First-principles data

[r2SCAN meta-GGA] monoclinic HgZnBa2O4 (space group #11), 2 + 2 superlattice (remark: doubtful: two programs disagree under PBEsol): mean distance from Hg to its 2 nearest neighbours = 1.981 Å